DFT results

With RPBE ΔSCF on r2SCAN+rVV10 geometries, we obtain for a surface Ir atom (bonded to 9 Ir, and to Cl of the adsorbate; level with the adsorbate-free surface's top heavy atom; one of 3 alike) beside reacted HCl (split into Cl (on Ir) and H (on Ir)) on uncovered (111) face of iridium (θ = 0.98 nm⁻²) (remark: other products may be lower) an EB(Ir 4f7/2) (EF = 0, calibrated to one experimental line) of 60.45 eV and a ΔEB(Ir 4f7/2) relative to the substrate line of -0.36 eV.